Simulation summary

TiSiO4 (space group Cmmm), (001) biaxial strain, ε∥ = +1.5%, ε⊥ = 0 by PET-MAD-S 1.6+D3(BJ) (machine-learned potential) -> total energy per atom referenced to zero strain 6.730 meV atom⁻¹, mean in-plane stress (negative in compression) 7.584 GPa
SiGeO4 (space group I4_1md), +2% strain along [001], no Poisson relaxation by rigid-ion Morse (force field) -> total energy per atom referenced to zero strain 6.271 meV atom⁻¹, axial stress under uniaxial loading (tensile positive) 10.91 GPa
ZrSi2O6 (space group C2), +3.6% strain along [010], no Poisson relaxation by PET-MAD-S 1.6 (machine-learned potential) -> total energy per atom referenced to zero strain 3.165 meV atom⁻¹, axial stress under uniaxial loading (tensile positive) 1.813 GPa
Ni9Al3C (space group P4/mmm), (001) biaxial strain, ε∥ = +2.4%, ε⊥ = 0 by GGA-PBE -> total energy per atom referenced to zero strain 15.39 meV atom⁻¹, mean in-plane stress (negative in compression) 8.741 GPa
MnFe2Ni9 (space group P4/mmm), (110) biaxial strain, ε∥ = +3%, ε⊥ = 0 by MEAM (force field) -> total energy per atom referenced to zero strain 24.60 meV atom⁻¹, mean in-plane stress (negative in compression) 10.80 GPa
CdMgSSe (space group P3m1), (0001) in-plane biaxial strain of +0.75% by revTPSS -> total energy per atom referenced to zero strain 0.691 meV atom⁻¹, mean in-plane stress (negative in compression) 0.607 GPa
SmLa (space group R-3m), under uniaxial strain of +0.75% in the [1-100] direction by PET-OMat-S (machine-learned potential) -> total energy per atom referenced to zero strain 0.232 meV atom⁻¹, axial stress under uniaxial loading (tensile positive) 0.274 GPa
In2GeSiO7 (space group Cm), -2.25% biaxial strain in the (001) plane by PET-MAD-S 1.6+D3(BJ) (machine-learned potential) -> total energy per atom referenced to zero strain 6.352 meV atom⁻¹, mean in-plane stress (negative in compression) -3.576 GPa
HfZrC2 (space group R-3m), shear strain of +1.12% between the [1-100] and [11-20] directions by PET-OMAD-S (machine-learned potential) -> total energy per atom referenced to zero strain 0.700 meV atom⁻¹, stress in shear 1.613 GPa
B2 RuSi, (001) in-plane biaxial strain of -1% by GGA-PBE -> total energy per atom referenced to zero strain 4.426 meV atom⁻¹, mean in-plane stress (negative in compression) -5.705 GPa
RuNiSi2 (space group P21), -1.2% biaxial strain in the (001) plane by PET-OMat-S+D3(BJ) (machine-learned potential) -> total energy per atom referenced to zero strain 3.845 meV atom⁻¹, mean in-plane stress (negative in compression) -4.546 GPa
InGa4AlSb6 (space group Cm), (001) in-plane biaxial strain of +3% by GGA-PBE -> total energy per atom referenced to zero strain 13.27 meV atom⁻¹, mean in-plane stress (negative in compression) 2.253 GPa
Mg2Zn3O5 (space group R3m), (0001) in-plane biaxial strain of +1.6% by PET-OMat-S (machine-learned potential) -> total energy per atom referenced to zero strain 4.606 meV atom⁻¹, mean in-plane stress (negative in compression) 3.689 GPa
Ge5Si (space group P3m1), (11-20) in-plane biaxial strain of +2.25% by GGA-PBE -> total energy per atom referenced to zero strain 10.26 meV atom⁻¹, mean in-plane stress (negative in compression) 3.073 GPa
VSnSe4 (space group P2/m), under uniaxial strain of -4.5% in the [010] direction by rVV10 (remark: doubtful) -> total energy per atom referenced to zero strain 10.51 meV atom⁻¹
Sb2Te3, two-dimensional crystal, uniaxial ε = -0.8% along the shortest lattice translation by PET-OMat-S (machine-learned potential) -> total energy per atom referenced to zero strain 0.248 meV atom⁻¹, uniaxial membrane stress (negative in compression) -0.333 N/m